First-principles data

With r2SCAN meta-GGA, we obtain for Sr7Y6F31 (space group R3, #146) an average volume per atom of 13 A^3/atom.

Calculations on the 193Ir Mössbauer spectrum of CaIrAlSi2 (space group I-4m2) with r2SCAN meta-GGA yield an Ir quadrupole splitting of -0.90 mm/s, a principal component of the electric field gradient at the iridium site of -5.82 ×10²¹ V/m² and an electric field gradient asymmetry η at the iridium nucleus of 0.00.

With r²SCAN with spin–orbit coupling, we obtain for Cr5Te8 (space group P-3m1, #164) a magnetocrystalline anisotropy coefficient of 0.080 MJ/m³ and a magnetocrystalline anisotropy energy of 0.033 meV per magnetic atom.

With r2SCAN meta-GGA, we obtain for Ta3Sb(PO4)6 (space group R3, #146) (temperature: 300 K) a 100 × τ_4ph⁻¹/τ_total⁻¹ for heat-carrying modes of 11 and a percentage of κ_lat carried by phonon coherences of 43.

With r2SCAN meta-GGA, we obtain for FeNbO4 (space group C2/m) a mean-field transition temperature TMF of 433 K, a Weiss temperature of -489 K, a bandwidth of the spin-wave dispersion of 47 meV and a speed of the fastest magnons of 27 km/s. As measured, FeNbO4 (monoclinic, P2/c) has a Curie-Weiss temperature of -122 K (fit above 60 K, minor α-Fe2O3 impurity, Curie-Weiss fit).

Calculations on the Mn interstitial in wurtzite ZnO with r²SCAN with HSE06 band edges (remark: further charges may be stable) yield a (4+/3+) transition level above the valence band of 0.29 eV and a (3+/2+) triple donor level above the valence band of 0.67 eV.

With HSE06 hybrid DFT, we obtain for an As interstitial in Sr3Al2As4 (space group C2/c, #15) a (0/−) acceptor level above the valence band of 0.68 eV and a (0/−) acceptor level below the conduction band of 1.10 eV.

With r2SCAN meta-GGA, we obtain for Bi5Ge2O12 (space group C2/m) a Bi 6s orbital occupancy per atom of 1.7, an occupied Bi 6s band center relative to the valence band maximum of -8.65 eV, a Bi 6p orbital occupancy per atom of 1.3, an occupied Bi 6p band center relative to the valence band maximum of -4.31 eV, a Ge 4s orbital occupancy per atom of 0.6 and an occupied Ge 4s band center relative to the valence band maximum of -8.28 eV.

Calculations on TaFePt2 (space group P4/mmm, #123) with r2SCAN meta-GGA yield a principal component of the electric field gradient at the platinum site of -3.31 ×10²¹ V/m² and an electric field gradient asymmetry η at the platinum nucleus of 0.73.

With r2SCAN meta-GGA, we obtain for LaAg2As2 (space group I4/mmm, #139) a fraction of daylight transmitted by a 10-nm-thick film of 25 %.

With r²SCAN with HSE06 band edges, we obtain for Zr-site Nb in Zr2WO4(PO4)2 (space group Pbcn, #60) (at the defect's most favorable μ limit) (remark: further charges may be stable) an energy of defect formation with the Fermi level at the gap centre of -0.17 eV.

Calculations on ordered Ge0.1875Si0.8125 (space group P1, #1) with HSE06 with spin–orbit coupling yield an intrinsic Seebeck coefficient at 900 K with DOS scattering of 82 uV/K.

With HSE06 hybrid DFT, we obtain for Cu-site Fe in Cu2HgSiTe2S2 (space group C2, #5) a (+/0) donor level above the valence band of 0.98 eV and a (+/0) donor level below the conduction band of 0.03 eV.

With r2SCAN meta-GGA, we obtain for Pt2InSb (space group P-6m2) a principal component of the electric field gradient at the platinum site of -21.4 ×10²¹ V/m² and an electric field gradient asymmetry η at the platinum nucleus of 0.00.

With r²SCAN with HSE06 band edges, we obtain for an O interstitial in Y2(CO3)3 (space group I213, #199) a (0/−) acceptor level above the valence band of 3.85 eV and a (0/−) acceptor level below the conduction band of 3.88 eV.

With G0W0@r²SCAN, we obtain for BaCuSF (space group P4/nmm, #129) (structure relaxed at the r²SCAN level) a calculated direct gap Eg^dir of 3.15 eV. In the lab, it shows a band gap of 3.2 eV (298 K, bulk sample, undoped).

Calculations on Nb on V's site in α-V2O5 (space group Pmmn) (in the growth that favours it most) with r²SCAN+rVV10 with HSE06 band edges yield an energy of defect formation with the Fermi level at the gap centre of 0.72 eV.

Calculations on EuNi2As2 (space group I4/mmm, #139) with r²SCAN+U yield a Weiss temperature of -20 K. In experiments on it, the Curie-Weiss temperature is -12 K.

With r2SCAN meta-GGA, we obtain for La4Ir2Au5 (space group P2/m, #10) a principal component of the electric field gradient at the iridium site of 27.9 ×10²¹ V/m², an electric field gradient asymmetry η at the iridium nucleus of 0.91, an abs(CQ) for Ir of 551 MHz and an Ir NQR frequency ν_NQR (highest line) of 311 MHz.

Calculations on O-site F in Ba10Bi7Sb3O30 (space group P-1, #2) (most favourable growth environment for this defect, position 2i, (x, y, z) = (0.37, 0.57, 0.12)) with r²SCAN with HSE06 band edges (remark: further charges may be stable) yield a formation energy (charge +1, Fermi level at VBM) of 0.26 eV.

Calculations on Ti2MnCoPt2Ga2 (space group P-4m2, #115) with r2SCAN meta-GGA yield a principal component of the electric field gradient at the manganese site of -0.10 ×10²¹ V/m².

Calculations on a Zn vacancy in ordered Cd0.2Zn0.8Te0.8Se0.2 (space group Imm2, #44) (Wyckoff position 4d (0, 0.4, 0.03)) with HSE06 hybrid DFT (remark: further charges may be stable) yield a (2+/0) transition level above the valence band of 0.00 eV, a (2+/0) transition level below the conduction band of 2.03 eV, a (0/−) acceptor level above the valence band of 0.33 eV and a (0/−) acceptor level below the conduction band of 1.70 eV.

With r2SCAN meta-GGA, we obtain for Y4Rh3Au (space group P4/mmm, #123) a principal component of the electric field gradient at the gold site of 1.90 ×10²¹ V/m², an electric field gradient asymmetry η at the gold nucleus of 0.00, an abs(CQ) for Au of 25.2 MHz and an Au NQR frequency ν_NQR (highest line) of 12.6 MHz.

With r²SCAN+rVV10, we obtain for a film of hexagonal AuSn(10-11) on cubic InSb(100) (remark: this method failed a lab check: work of separation) a W_sep of 1.04 J/m2.